Computed values

crystal & symmetry & case & theory & remark & result \\
\hline
the gas-phase dissociative electron attachment e⁻ + AlMe2(nBu) → AlMe(nBu) + CH3⁻ & - & - & ωB97M-V//ωB97X-D3(BJ) & not checked against measurements & thermochemical threshold energy at 0 K 3.62 eV \\
wurtzite aluminum nitride & P6$_3$mc, #186 & point defect Zn$_{\mathrm{i}}$, N$_{defect}$ = 1E+20 cm-3, zero defect charge & PBEsol (partly with r2SCAN force constants) + T-matrix and Boltzmann transport & the same calculation in r2SCAN missed its lab check & mean phonon-defect scattering rate from the force-constant change alone (2 THz) 0.44 ns⁻¹; mean phonon-defect scattering rate from the force-constant change alone (3 THz) 3.1 ns⁻¹; mean phonon-defect scattering rate from the force-constant change alone (4 THz) 37 ns⁻¹; mean phonon-defect scattering rate from the force-constant change alone (6 THz) 130 ns⁻¹; mean phonon-defect scattering rate from the force-constant change alone (8 THz) 170 ns⁻¹; mean phonon-defect scattering rate from the force-constant change alone (12 THz) 160 ns⁻¹ \\
substitutional beryllium at the Hf site in the 180° polarization domain wall lying on (010) in Pca2_1 Hf$_{0.5}$Zr$_{0.5}$O$_2$ & - & Pbca-type DW (tetragonal-mode reversal, no polar-layer shift), alternating (001) cation planes, charge state -2, defect site (0, 0, 0) of the nonpolar parent, 53 Å² of DW per defect & PBEsol on r2SCAN+rVV10 geometries & not checked against measurements; the two domains differ here, though by symmetry they shouldn't; uncorrected for its images' field, which can attract the wall & binding energy to the wall (positive if they attract) -0.003 eV; size of its energy difference between the two domains 0.014 eV \\
CH3C(CH3)NCCHN adsorbed on Co/Si-terminated CoSi(100) & - & - & rev-vdW-DF2 & - & net Bader charge on the adsorbate -2.02 e; work function change on adsorption (one adsorbate per 1.17 nm²) -0.54 eV; highest harmonic wavenumber of the adsorbate 3030 cm-1 \\
ferroelectric LN & - & point defect P$_{\mathrm{Nb}}$ & DD-RSH-CAM & - & transition level above valence band (+4/+2) 2.56 eV; transition level below conduction band (+4/+2) 3.74 eV; transition level above valence band (+2/0) 2.66 eV; transition level below conduction band (+2/0) 3.63 eV \\
amorphous HfO$_2$ with 6.7 OH groups/nm² & - & Ga atom (bonded to 3 C, and to O of the surface) of intact adsorbed GaMe3, coverage = 0.84/nm2 & HSE06 ΔSCF on r2SCAN+rVV10 geometries & its lab check passed, but had no case like this; one small patch, and a learned potential made the glass; its calibration, in a metal, may not carry over & core-level Ga 2p3/2 binding energy (from the vacuum level of the adsorbate-free surface, calibrated to one measured line) 1120.49 eV \\
4H-silicon carbide & - & F$_{\mathrm{C}}$-Vac$_{\mathrm{C}}$ complex, 4H polytype, charge 0, spin 1/2, on the quasi-cubic site of C and the quasi-cubic site of C, about C1 symmetry, nucleus: F with 2 Si at 1.80 to 1.86 Å, part of the defect, 2.57 Å from the atom with the most spin & HSE06 hybrid DFT & in a test radical the isotropic part was over 25% off the all-electron value & isotropic ¹⁹F hyperfine coupling a 1259 MHz; axial ¹⁹F hyperfine coupling b (A∥ = a + 2b) 49.0 MHz \\
bixbyite In2O3 & Ia-3 & C on O's site next to N on O's site, charge +3, C1 symmetry, local vibrational mode: the 3rd highest of 7 & HSE06 at r2SCAN's lattice & its lab check passed, but had no case like this & harmonic wavenumber 1036 cm-1 \\
a-In–Ga–Zn–O with cation ratio In:Ga:Zn = 4:2:3 & - & O atom (of a hydroxyl; neighbours Zn at 2.09 Å (which has 5 O), In at 2.18 Å (6 O), In at 2.34 Å (6 O); H at 0.994 Å; 0.99 Å from the defect) at interstitial H (charge +1; as a hydroxyl; nearest metals Zn at 2.3 Å, In at 2.6 Å, In at 2.6 Å, Zn at 2.6 Å and In at 3.0 Å) & r2SCAN with a full core hole & such values missed their lab check; a learned potential made the glass; the structure isn't a minimum in HSE06; includes a lasting rearrangement of the glass & shift of the onset of the O K-edge absorption (relative to the same atom without the defect) 1.61 eV; shift of the centroid of the O K-edge absorption (relative to the same atom without the defect) 0.88 eV \\
IGZO (InGaZnO$_4$) & P2/m, #10 & N$_{\mathrm{O}}$-Zn$_{\mathrm{Ga}}$ complex, Ga and Zn ordered in rows, charge +1, spin 1/2, on the O site with 2 Ga and 2 Zn at a mean 1.99 Å, about Cs symmetry, nucleus: N with 1 O at 1.35 Å, 1 Ga at 1.88 Å and 2 Zn at 2.18 to 2.20 Å, part of the defect and with the most spin & PBEsol on HSE06 geometries & this charge is never the stable one & isotropic ¹⁴N hyperfine coupling a 14.3 MHz; axial ¹⁴N hyperfine coupling b (A∥ = a + 2b) 24.8 MHz; quadrupole coupling eQVzz/h of ¹⁴N -4.44 MHz; net spin on the atom (in its Voronoi cell) 0.475 electrons \\
a-In–Ga–Zn–O with cation ratio In:Ga:Zn = 10:1:1 & - & O atom (bonded to 1 In and 2 Ga at 1.84 to 2.15 Å), pristine structure from quench run 4 & r2SCAN meta-GGA & such values missed their lab check; a learned potential made the glass & quadrupole coupling C_Q of ¹⁷O 5.23 MHz; field-gradient asymmetry η 0.47 \\
unsupported 10-cation-layer slab model of the (11$\bar{2}$0) surface of α-Al$_2$O$_3$ (corundum, R$\bar{3}$c) & - & 4.8 x 4.8 x 13.0 Å reference cell for hkl, uncovered surfaces & r2SCAN+rVV10 & not checked against measurements; the k-mesh can miss a band edge & ionisation energy (mean of both faces) 7.27 eV; electron affinity (mean of both faces) 3.21 eV; computed band gap (counting any surface states) 4.06 eV \\